First-principles data

HSE06 hybrid DFT predicts that substitutional As on the Ga site (As_{Ga}) in GaInO4Zn [R3m] (Δμi = 0 for all elements, relative to the elemental phases) (remark: not checked against measurements) has a midgap formation energy of 1.67 eV, a q minimizing the formation energy E_f(q) at EF = Eg/2 above the VBM of 2 e and a formation energy at the VBM for charge state +2 of -1.37 eV.

HSE06 hybrid DFT gives the W interstitial (W_{i}) in zinc-blende CdS (Δμi = 0 for all elements, relative to the elemental phases) (remark: a lower state may be missing; a hybrid suits this metal reservoir poorly; not checked against measurements) a midgap formation energy of 4.17 eV, a q minimizing the formation energy E_f(q) at EF = Eg/2 above the VBM of 2 e, a formation energy at the VBM for charge state +4 of 0.14 eV, a formation energy at the VBM for charge state +2 of 2.06 eV and a formation energy at the VBM for charge state +1 of 3.73 eV.

rev-vdW-DF2 with HSE06 band edges predicts that a substitutional Ge dopant (Ge_{Si}) in c-Si (Δμi = 0 for all elements, relative to the elemental phases) (remark: not checked against measurements) has a midgap formation energy of 0.08 eV and a q minimizing the formation energy E_f(q) at EF = Eg/2 above the VBM of 0.00 e.

rev-vdW-DF2 with HSE06 band edges predicts that the Ni interstitial (Ni_{i}) in cubic AlSb (Δμi = 0 for all elements, relative to the elemental phases) (remark: a lower state may be missing; not checked against measurements) has a midgap formation energy of 1.08 eV and a q minimizing the formation energy E_f(q) at EF = Eg/2 above the VBM of 0.00 e.

r2SCAN+rVV10 with HSE06 band edges predicts that Sb on W's site in 2H-WS2 [P63/mmc] (with the pure elements as reservoirs) (remark: not checked against measurements) has a midgap formation energy of 5.43 eV and a q minimizing the formation energy E_f(q) at EF = Eg/2 above the VBM of -1 e.

r2SCAN with HSE06 band edges gives the Mn interstitial (Mn_{i}) in rutile O2Ti [P42/mnm] (dopant-favourable growth limit, μ_Mn − μ_Mn(elemental) = -0.65 eV) (remark: a lower state may be missing; not checked against measurements) a midgap formation energy of -2.86 eV.

HSE06 hybrid DFT predicts that Br on O's site in β-Ga2O3 [C2/m] (on the 4i site with 3 Ga neighbours at a mean 1.91 Å, with the pure elements as reservoirs) (remark: not checked against measurements) has a midgap formation energy of 3.03 eV, a q minimizing the formation energy E_f(q) at EF = Eg/2 above the VBM of 1 e, a formation energy at the VBM for charge state +2 of 0.85 eV and a formation energy at the VBM for charge state +1 of 0.92 eV.

r2SCAN with HSE06 band edges gives substitutional Ba on the Si site (Ba_{Si}) in N2OSi2 [Cmc21] (Δμi = 0 for all elements, relative to the elemental phases) (remark: not converged with the cell's size; not checked against measurements) a midgap formation energy of 5.70 eV and a q minimizing the formation energy E_f(q) at EF = Eg/2 above the VBM of -2 e.

r2SCAN with HSE06 band edges gives substitutional Pt on the Zn site (Pt_{Zn}) in wurtzite OZn [P63mc] (Δμi = 0 for all elements, relative to the elemental phases) (remark: not checked against measurements) a midgap formation energy of 4.75 eV and a q minimizing the formation energy E_f(q) at EF = Eg/2 above the VBM of 1 e.

rev-vdW-DF2 with HSE06 band edges gives As on Zr's site in Pb2ZrTiO6 [R3m] (with the pure elements as reservoirs) (remark: not checked against measurements) a midgap formation energy of 7.10 eV and a q minimizing the formation energy E_f(q) at EF = Eg/2 above the VBM of 1 e.

HSE06 hybrid DFT gives Si on As's site in zinc-blende GaAs [F-43m] (with the pure elements as reservoirs) (remark: not checked against measurements) a midgap formation energy of 1.27 eV, a q minimizing the formation energy E_f(q) at EF = Eg/2 above the VBM of -1 e, a formation energy at the VBM for charge state 0 of 1.77 eV and a formation energy at the VBM for charge state -1 of 1.95 eV.

HSE06 hybrid DFT gives W on Si's site in GeSi3 [P-4m2] (an ordered alloy, on the 1c site with 4 Si neighbours at a mean 2.36 Å, with the pure elements as reservoirs) (remark: a hybrid suits this metal reservoir poorly; not checked against measurements) a midgap formation energy of 3.73 eV, a q minimizing the formation energy E_f(q) at EF = Eg/2 above the VBM of 0.00 e, a formation energy at the VBM for charge state 0 of 3.73 eV and a formation energy at the VBM for charge state -1 of 4.58 eV.

r2SCAN with HSE06 band edges gives the Cu interstitial (Cu_{i}) in cubic AlAs (Δμi = 0 for all elements, relative to the elemental phases) (remark: a lower state may be missing; not checked against measurements) a midgap formation energy of 1.32 eV and a q minimizing the formation energy E_f(q) at EF = Eg/2 above the VBM of 1 e.

r2SCAN with HSE06 band edges predicts that In on Ga's site in wurtzite GaN [P63mc] (with the pure elements as reservoirs) (remark: not checked against measurements) has a midgap formation energy of 1.52 eV and a q minimizing the formation energy E_f(q) at EF = Eg/2 above the VBM of 0.00 e.

r2SCAN with HSE06 band edges gives C on O's site in Dy2O3 [Ia-3] (with the pure elements as reservoirs) (remark: the guest's 4f shell is frozen; not checked against measurements) a midgap formation energy of 8.75 eV and a q minimizing the formation energy E_f(q) at EF = Eg/2 above the VBM of 2 e.

HSE06 hybrid DFT predicts that Mo on B's site in BN [F-43m] (with the pure elements as reservoirs) (remark: a hybrid suits this metal reservoir poorly; not checked against measurements) has a midgap formation energy of 10.35 eV, a q minimizing the formation energy E_f(q) at EF = Eg/2 above the VBM of 1 e, a formation energy at the VBM for charge state +2 of 6.93 eV, a formation energy at the VBM for charge state +1 of 7.46 eV, a formation energy at the VBM for charge state 0 of 11.17 eV and a formation energy at the VBM for charge state -1 of 16.50 eV.

r2SCAN with HSE06 band edges predicts that substitutional Zn on the Si site (Zn_{Si}) in HfO4Si [I41/amd] (Δμi = 0 for all elements, relative to the elemental phases) (remark: not checked against measurements) has a midgap formation energy of 5.85 eV and a q minimizing the formation energy E_f(q) at EF = Eg/2 above the VBM of -2 e.

rev-vdW-DF2 with HSE06 band edges predicts that substitutional K on the Ba site (K_{Ba}) in tetragonal BaO3Ti (Δμi = 0 for all elements, relative to the elemental phases) (remark: the perfect host is probably unstable at 0 K; not checked against measurements) has a midgap formation energy of 3.42 eV and a q minimizing the formation energy E_f(q) at EF = Eg/2 above the VBM of -1 e.

r2SCAN with HSE06 band edges gives substitutional F on the O site (F_{O}) in O2Zr [Pca21] (Wyckoff site 4a, neighbours Zr: 3, O: 1, mean distance 2.23 Å, each chemical potential equal to the energy per atom of the pure element) (remark: not checked against measurements) a midgap formation energy of -1.09 eV and a q minimizing the formation energy E_f(q) at EF = Eg/2 above the VBM of 1 e.

rev-vdW-DF2 with HSE06 band edges predicts that the Cr interstitial (Cr_{i}) in cadmoselite (CdSe) (Δμi = 0 for all elements, relative to the elemental phases) (remark: a lower state may be missing; not checked against measurements) has a midgap formation energy of 1.44 eV and a q minimizing the formation energy E_f(q) at EF = Eg/2 above the VBM of 2 e.

HSE06 hybrid DFT gives substitutional Fe on the Mg site (Fe_{Mg}) in rutile F2Mg [P42/mnm] (Δμi = 0 for all elements, relative to the elemental phases) (remark: a hybrid suits this metal reservoir poorly; not checked against measurements) a midgap formation energy of 3.31 eV, a q minimizing the formation energy E_f(q) at EF = Eg/2 above the VBM of 0.00 e, a formation energy at the VBM for charge state +1 of -0.97 eV, a formation energy at the VBM for charge state 0 of 3.31 eV and a formation energy at the VBM for charge state -1 of 12.45 eV.

HSE06 hybrid DFT predicts that Mn on Ga's site in CuAu-ordered GaAlAs2 [P-4m2] (an ordered alloy, with the pure elements as reservoirs) (remark: a hybrid suits this metal reservoir poorly; not checked against measurements) has a midgap formation energy of -0.06 eV, a q minimizing the formation energy E_f(q) at EF = Eg/2 above the VBM of -1 e, a formation energy at the VBM for charge state 0 of 0.58 eV and a formation energy at the VBM for charge state -1 of 0.87 eV.

rev-vdW-DF2 with HSE06 band edges gives the Ar interstitial (Ar_{i}) in alpha-Al2O3 (Δμi = 0 for all elements, relative to the elemental phases) (remark: a lower state may be missing; not checked against measurements) a midgap formation energy of 12.19 eV and a q minimizing the formation energy E_f(q) at EF = Eg/2 above the VBM of 0.00 e.

HSE06 hybrid DFT predicts that substitutional Hf on the Mo site (Hf_{Mo}) in 2H-MoS2 (Δμi = 0 for all elements, relative to the elemental phases) (remark: a hybrid suits this metal reservoir poorly; not checked against measurements) has a midgap formation energy of -1.05 eV, a q minimizing the formation energy E_f(q) at EF = Eg/2 above the VBM of -1 e, a formation energy at the VBM for charge state 0 of -0.55 eV, a formation energy at the VBM for charge state -1 of -0.33 eV and a formation energy at the VBM for charge state -2 of 0.40 eV.

r2SCAN with HSE06 band edges predicts that substitutional La on the Y site (La_{Y}) in rhombohedral FOY (Δμi = 0 for all elements, relative to the elemental phases) (remark: not checked against measurements) has a midgap formation energy of 0.53 eV and a q minimizing the formation energy E_f(q) at EF = Eg/2 above the VBM of 0.00 e.

r2SCAN+rVV10 with HSE06 band edges gives substitutional Br on the Se site (Br_{Se}) in orthorhombic GeSe (Δμi = 0 for all elements, relative to the elemental phases) (remark: not checked against measurements) a midgap formation energy of 0.38 eV and a q minimizing the formation energy E_f(q) at EF = Eg/2 above the VBM of 1 e.

r2SCAN with HSE06 band edges gives the Ru interstitial (Ru_{i}) in 2H-AlN (Δμi = 0 for all elements, relative to the elemental phases) (remark: a lower state may be missing; an unsure finite-size correction; not checked against measurements) a midgap formation energy of 7.87 eV and a q minimizing the formation energy E_f(q) at EF = Eg/2 above the VBM of 2 e.

rev-vdW-DF2 with HSE06 band edges predicts that substitutional Ru on the Nb site (Ru_{Nb}) in ferroelectric LiNbO3 [R3c] (Δμi = 0 for all elements, relative to the elemental phases) (remark: not checked against measurements) has a midgap formation energy of 6.96 eV and a q minimizing the formation energy E_f(q) at EF = Eg/2 above the VBM of 0.00 e.

r2SCAN with HSE06 band edges gives substitutional Ir on the Si site (Ir_{Si}) in 4H-CSi (Wyckoff 2b, 4 × C at ⟨d⟩ = 1.89 Å, all Δμ = 0 relative to the elements) (remark: not checked against measurements) a midgap formation energy of 4.45 eV and a q minimizing the formation energy E_f(q) at EF = Eg/2 above the VBM of 1 e.

rev-vdW-DF2 with HSE06 band edges gives substitutional H on the O site (H_{O}) in rock-salt MgO (Δμi = 0 for all elements, relative to the elemental phases) (remark: not checked against measurements) a midgap formation energy of 4.96 eV and a q minimizing the formation energy E_f(q) at EF = Eg/2 above the VBM of 1 e.

r2SCAN with HSE06 band edges predicts that the Li interstitial (Li_{i}) in α-quartz O2Si (Δμi = 0 for all elements, relative to the elemental phases) (remark: a lower state may be missing; not checked against measurements) has a midgap formation energy of -1.86 eV and a q minimizing the formation energy E_f(q) at EF = Eg/2 above the VBM of 1 e.

HSE06 hybrid DFT predicts that substitutional C on the Te site (C_{Te}) in rhombohedral Sb2Te3 (6c site, 3 antimony neighbours, average distance 3.00 Å, chemical potentials fixed at the pure-element values) (remark: an unsure finite-size correction; not checked against measurements) has a midgap formation energy of 3.67 eV, a q minimizing the formation energy E_f(q) at EF = Eg/2 above the VBM of -2 e and a formation energy at the VBM for charge state -2 of 4.11 eV.